We ran r²SCAN + a Boltzmann size-effect model on Ca$_2$Pt$_2$Cd (Immm) (single-crystalline, (100) top surface, in-plane current with I ⟂ [010], specularity parameter p = 0 at all surfaces) (remark: not checked against measurements; its bulk resistivity comes from a calculation that missed its lab check) and found that its square-wire resistivity at 295 K and 5 nm linewidth is 49.2 μΩ·cm, its square-wire resistivity at 295 K and 10 nm linewidth is 31.2 μΩ·cm and its square-wire resistivity at 295 K and 20 nm linewidth is 22.0 μΩ·cm.
We ran binary-encounter-Bethe (BEB) theory on G0W0 levels//ωB97X-D3(BJ) on gaseous Te(OH) (name: hydroxotellurium) (remark: not checked against measurements) and found that its Maxwellian electron-impact ionization rate coefficient at T$_e$ = 2 eV is 5.8e-16 m³/s, its Maxwellian electron-impact ionization rate coefficient at T$_e$ = 3 eV is 3.4e-15 m³/s, its Maxwellian electron-impact ionization rate coefficient at T$_e$ = 5 eV is 1.6e-14 m³/s and its Maxwellian electron-impact ionization rate coefficient at T$_e$ = 10 eV is 6.6e-14 m³/s.
When the surface reaction NH$_3$* → NH$_2$* + H* over θ-CuAl$_2$(101) (Al/Cu termination) is calculated with rev-vdW-DF2, the TS N···H distance (bond cleavage) is 1.63 Å, the imaginary frequency of the transition state (magnitude, rigid slab) is 1038 cm^-1, the net Bader charge of the adsorbate at the transition state is -0.68 e and the zero-point vibrational energy correction to the forward reaction barrier is -0.24 eV.
We ran RPBE + harmonic transition-state theory on rescaled r²SCAN geometries and vibrations on one oxygen atom introduced into the amorphous TiSi structure (average over simulation cells, without tunneling correction) (remark: not checked against measurements; a site's energy may be too low, if the glass itself settled; a most stable site has a host atom moved to another place, and a lower one may have been missed; for H in metallic glasses such barriers are mostly above the measured ones; a learned potential made the glass; may be off by several orders of magnitude) and found that its decimal logarithm of diffusivity D in m²·s⁻¹ at T = 25 °C is -38.3, its decimal logarithm of diffusivity D in m²·s⁻¹ at T = 100 °C is -32.0 and its decimal logarithm of diffusivity D in m²·s⁻¹ at T = 400 °C is -20.6.
When F⁻-induced Ge–O bond scission of GeH$_3$-OH in water (microsolvated by 3 extra waters, 1 mol/L etchant, associative route) is calculated with ωB97M-V/SMD//B3LYP-D4 (remark: this method missed its lab check), the product-complex free energy at 25 °C, referenced to the free reactants is 86.2 kJ mol⁻¹.
When Mo on the Sb site in stibnite antimony(III) sulfide (4c Wyckoff site, 5 S neighbors, mean distance 2.70 Å) is calculated with r²SCAN+rVV10 (remark: the spin is unsure), the Mo site-projected magnetic moment inside the PAW augmentation sphere, defect charge +1 is 1.68 μB, the Mo site-projected magnetic moment inside the PAW augmentation sphere, defect charge 0 is 2.36 μB and the Mo site-projected magnetic moment inside the PAW augmentation sphere, defect charge -2 is 2.31 μB.
We ran ωB97M-V/SMD//B3LYP-D4 on the attack of aqueous F⁻, accompanied by NH$_4$⁺, on SiO$_2$ (modeled by the Si(OSiH$_3$)$_2$(OH)-OH cluster) with rupture of the Si–O bond (associative reaction path, 1 M etchant as a preformed complex, 3 added explicit waters) (remark: this method missed its lab check) and found that its electronic energy of the entrance-channel complex relative to the separated-reactant asymptote is -54.8 kJ mol⁻¹, its ΔE$_{elec}$ of TS1 (Si-F formation) vs. separated reactants is -41.8 kJ mol⁻¹, its electronic energy of INT1 (adduct) relative to the isolated reactants is -55.7 kJ mol⁻¹, its electronic energy of TS2 (2 H transfers) relative to the separated reactants is 1.2 kJ mol⁻¹, its ΔE$_{elec}$ of INT2 (adduct) vs. separated reactants is -14.6 kJ mol⁻¹ and its electronic energy of INT3 (adduct) relative to the separated reactants is -13.8 kJ mol⁻¹.
When an O atom (of a hydroxyl; neighbours Zn at 2.00 Å (which has 4 O), Zn at 2.05 Å (4 O), Zn at 2.34 Å (5 O); H at 0.981 Å; 0.98 Å from the defect) at interstitial H (charge +1; as a hydroxyl; nearest metals Zn at 2.3 Å, Zn at 2.4 Å, Ga at 2.6 Å, Zn at 2.7 Å and Zn at 3.1 Å) in amorphous gallium-zinc oxide (1:2 Ga:Zn) (spectrum broadened by 1 eV, photon energies calibrated using the experimental ZnO peak) is calculated with r²SCAN with a full core hole (remark: not checked against measurements; a learned potential made the glass; includes a lasting rearrangement of the glass), the peak absorption cross section at the oxygen K edge (1st peak out of 3) is 1.38 Mb, the O K-edge XAS peak cross-section (peak 2 of 3) is 1.35 Mb and the O K-edge absorption cross section at the 3rd of 3 peaks is 0.39 Mb.
When an O atom (bonded to 2 In, 1 Ga and 1 Zn; 3.46 Å from the defect) at an O vacancy (charge 0; the missing O was bonded to 1 In, 1 Ga and 1 Zn; nearest metals Ga at 1.7 Å, Zn at 1.7 Å, In at 2.9 Å, Ga at 3.1 Å and Ga at 3.2 Å) in amorphous In-Ga-Zn-O (In:Ga:Zn = 1:2:1) is calculated with r²SCAN (remark: not checked against measurements; a learned potential made the glass; includes a lasting rearrangement of the glass; with the core hole its sign may differ), the O 1s binding energy shift in the initial-state approximation, relative to the O mean in the pristine film is -0.07 eV and the O 1s binding energy shift without final-state effects, relative to the same atom in the absence of the defect is 0.04 eV.
We ran r²SCAN molecular dynamics on the C PKA in silicon carbide (P6$_3$mc) (4H phase, 192-atom simulation cell at 0 K, primary knock-on atom at one of the nonequivalent lattice sites with 4 silicon neighbours, launched roughly 3° from [0001] and 68° from head-on with a bonded atom, its line of flight missing the silicon atom 3.1 Å ahead by 0.2 Å) and found that its max. KE of any other atom (E$_{PKA}$ = 35.7 eV) is 14.1 eV, its max. KE of any other atom (E$_{PKA}$ = 42.8 eV) is 19.2 eV, its max. KE of any other atom (E$_{PKA}$ = 51.4 eV) is 25.2 eV, its max. KE of any other atom (E$_{PKA}$ = 61.6 eV) is 32.4 eV, its max. KE of any other atom (E$_{PKA}$ = 74 eV) is 41.0 eV and its max. KE of any other atom (E$_{PKA}$ = 88.7 eV) is 50.1 eV.
When P-vacancy-assisted migration of P-site S in zinc-blende indium(III) phosphide (path: the lowest for long-range travel, charge +2) is calculated with PBEsol (remark: the pair may not be bound; the same calculation in r2SCAN missed its lab check), the lowest principal component of the activation elastic dipole tensor, transition state minus the orientation average of the ground state (positive if the crystal expands) is -2.1 eV, the intermediate principal value of the saddle-point elastic dipole tensor relative to the orientation-averaged ground state (positive = expansive) is -1.3 eV and the highest principal value of the activation elastic dipole tensor (saddle point minus orientation-averaged ground state, positive for expansion) is 12.0 eV.
We ran HSE06 on Hf on Al's site next to Hf on Al's site in theta-Al2O3 (C2/m) (in its lowest form at each charge) (remark: the supercell may bias an open shell's anisotropy; not checked against measurements) and found that its formation energy change ΔE$_{form}$ at the VBM for defect charge +1 and a -1.5% hydrostatic change in cell volume is 430 meV, its formation energy change ΔE$_{form}$ at the VBM for defect charge +1 and a +1.5% hydrostatic change in cell volume is -419 meV, its change in defect formation energy at -2% biaxial strain in the (001) plane for charge state +1, with the Fermi level at the VBM is 713 meV, its change in defect formation energy at +2% biaxial strain in the (001) plane for charge state +1, with the Fermi level at the VBM is -755 meV, its change in defect formation energy at -1% strain under uniaxial stress along [100], charge state +1, Fermi level at the VBM is 95 meV and its change in defect formation energy at +1% strain under uniaxial stress along [100], charge state +1, Fermi level at the VBM is -98 meV.